DFT results

| Crystal | Symmetry | Functional | Remark | ΔE_f [eV per atom] | expt. |
|---|---|---|---|---|---|
| BaSrHgSb₂ | Cmc2₁ | rev-vdW-DF2 | doubtful: it includes the strain energy of another functional's geometry | -0.87 | - |
| ZrAgGa2 | P4/mmm | LAK | - | -0.34 | - |
| In₂Al₂N₃P | Cm | r²SCAN | - | -0.57 | - |
| TaCuGa₂ | P4/mmm | LDA | - | -0.22 | - |
| NbGe2 | I4/mmm | MACE-MPA-0 (machine-learned potential) | - | -0.30 | NbGe2 (hexagonal, P6222): formation enthalpy -87.1 kJ/mol (298 K, derived from disproportionation temperature and thermodynamic data) |
| InAlBP₃ | Cm | r²SCAN | - | -0.33 | - |
| BeAg2IBr3 | Cm | r²SCAN | - | -0.78 | - |
| Sr3STe2 | I4/mmm | r²SCAN | - | -2.12 | - |
| NaCl-type lanthanum mononitride | - | r²SCAN | - | -1.59 | formation enthalpy -72 kcal/mol (NaCl type) |
| Ga₂B₂AsPSb₂ | C2 | HSE | - | -0.01 | - |
| W₂Al | I4/mcm | optB88-vdW | - | 0.19 | - |
| Ag₂In | Cm | GGA-PBEsol | - | -0.04 | - |
| Ga₆AlAsSb₆ | Imm2 | HSE | - | -0.28 | - |
| MgNb2Si2 | P4/mbm | SOGGA | - | -0.54 | - |
| ScNb₂Si₂ | P4/mbm | r²SCAN | - | -0.77 | - |
| KRbCaZn₂Se₄ | Cm | r²SCAN | - | -1.39 | - |
| Sn₂TeS₆ | P-31m | r2SCAN+D3(BJ) | - | -0.39 | - |
| AgLuZn | P-62m | SevenNet-l3i5 (machine-learned potential) | doubtful: it relaxed to a cell whose proportions differ from the given one's by over 8% | -0.34 | - |
| ZrTiSnS₆ | P3m1 | r2SCAN+D3(BJ) | - | -1.33 | - |
| In2GaAlAsSb3 | Cm | HSE | - | -0.28 | - |
| chalcopyrite silver indium disulfide | I-42d | LDA | doubtful: it includes the strain energy of another functional's geometry | -0.47 | - |
| magnesium metaborate | C2/c | r2SCAN+rVV10 | - | -2.78 | - |
| niobium(II) oxide | P-6m2 | MS2 | - | -1.61 | NbO (Pm-3m): formation enthalpy -406.12 kJ/mol, or -2.1046 eV/atom (298 K) |
| zircon-type dysprosium orthovanadate | - | SOGGA | - | -2.97 | - |